1. the aqueous cleavage of the Si-C bond of Si(OSiH3)3-CH3 (a cluster model of a low-k organosilicate) by HF, 3 further explicit waters, etchant at 1 mol/L, an alternative to the lowest path found, associative path: PBE0-D3(BJ)/SMD//B3LYP-D4 (remark: this method missed its lab check) Gibbs energy barrier at 25 °C (largest rise from the reactants or any minimum reached first) 179.0 kJ/mol
2. gas-phase reaction ReCp(CO)2(NCMe) → ReCp(CO)2 + MeCN, NCMe: acetonitrile: a collision-limit estimate on ωB97M(2)//PBE0-D3(BJ) (remark: not checked against measurements) log10 of an upper bound on the high-pressure rate constant in s⁻¹ (200 °C) -2.4, log10 of an upper bound on the high-pressure rate constant in s⁻¹ (300 °C) 1.1, log10 of an upper bound on the high-pressure rate constant in s⁻¹ (400 °C) 3.6